DFT results

compound, symmetry, system, method, result
rhombohedral Ca1 Se5 Sn4, R-3m, applied [0001]–[11-20] shear of +2.4%, DFT-HSE06, average nearest-neighbor distance 2.971 Å; shortest Ca–neighbor distance in the first coordination shell 2.951 Å; longest Ca bond length in the first coordination shell 3.021 Å
Rb2Pb2AsP, R3m, on the lattice of Cs2Pb2AsP, r²SCAN+rVV10, m_h* (harmonic average over directions) 0.489 m₀